DFT results

monoclinic strontium manganite (C2/m) was studied in r2SCAN+U, where its minimum manganese–oxygen bond distance d_min equals 1.89 Å and its minimum strontium–oxygen bond distance d_min equals 2.56 Å.